Computed values

We ran HSE06 on trigonal Al1 Ge1 P1 in P3m1 and found that its calculated smallest direct band-gap energy E_g,dir is 1.78 eV.
We ran HSE06 on tetragonal Mg1 Rb2 Se2 Si1 Te2 in P-421m and found that its calculated smallest direct band-gap energy E_g,dir is 2.69 eV and its calculated band-gap energy (incl. SOC) is 2.45 eV.
Experiment gives OsSi (P213) a band gap of 0.34 eV (cubic FeSi type, 300 K). We ran r2SCAN on FeSi-type OsSi in P213 and found that its calculated smallest direct band-gap energy E_g,dir is 0.67 eV.
When tetragonal Ba2 F1 In1 O5 Zr1 in P4mm is calculated with HSE06, the calculated smallest direct band-gap energy E_g,dir is 5.08 eV, the D_calc is 6.39 g/cm^3 and the formation energy with respect to competing phases is 61 meV per atom.
We ran HSE06 on trigonal As1 Ca2 I2 Rb1 in P-3m1 and found that its calculated smallest direct band-gap energy E_g,dir is 2.37 eV.
When tetragonal Ba3 Cr1 O5 in P4/mmm is calculated with r2SCAN, the calculated smallest direct band-gap energy E_g,dir is 0.49 eV.
When hexagonal Ba4 Nb2 O9 in P63/m is calculated with HSE06, the calculated smallest direct band-gap energy E_g,dir is 5.16 eV.
We ran HSE06 on cubic Pd3 Sb4 Zr3 in I-43d and found that its calculated smallest direct band-gap energy E_g,dir is 1.12 eV.
We ran HSE06 on monoclinic Ag4 Ge2 Hg1 S7 in Cc and found that its calculated smallest direct band-gap energy E_g,dir is 1.68 eV and its calculated band-gap energy (incl. SOC) is 1.62 eV.
When tetragonal O6 Si1 Te1 Zn1 in P42nm is calculated with HSE06, the calculated smallest direct band-gap energy E_g,dir is 3.20 eV.
We ran HSE06 on trigonal Al1 B6 Ba6 Bi1 O18 in P-3m1 and found that its calculated smallest direct band-gap energy E_g,dir is 4.43 eV.
We ran HSE06 on orthorhombic Bi1 S3 Y1 in Pnma and found that its calculated smallest direct band-gap energy E_g,dir is 2.35 eV and its calculated band-gap energy (incl. SOC) is 1.72 eV.
We ran HSE06 on trigonal Hf1 S2 Se2 Zr1 in P3m1 and found that its calculated smallest direct band-gap energy E_g,dir is 2.03 eV and its calculated band-gap energy (incl. SOC) is 1.18 eV.
We ran HSE06+D3 on monoclinic F2 Ge4 Se7 in C2 and found that its calculated smallest direct band-gap energy E_g,dir is 2.88 eV, its calculated band-gap energy (incl. SOC) is 2.72 eV, its D_calc is 4.57 g/cm^3 and its formation energy with respect to competing phases is 32 meV per atom.
We ran HSE06 on monoclinic Hg2 I8 Pd1 Rb2 in C2/m and found that its calculated smallest direct band-gap energy E_g,dir is 2.22 eV.
When rhombohedral Ca1 Mg4 O5 in R-3m is calculated with HSE06, the calculated smallest direct band-gap energy E_g,dir is 6.13 eV.